## HfTi$_5$N$_6$ (hafnium titanium nitride) (No. 12)
DFT-r2SCAN results
volume: 9.9 Å³ per atom

## Ag2CdSiS4 (I-4)
r2SCAN+rVV10 results
volume: 22.0 Å³ per atom

## Sr$_6$Sb$_3$O$_2$ (No. 139)
r2SCAN+rVV10 results
volume: 29.8 Å³ per atom

## Hf$_{10}$Ga$_3$Sb$_3$ (hafnium gallium antimonide) (No. 42)
DFT-r2SCAN results
volume: 20.3 Å³ per atom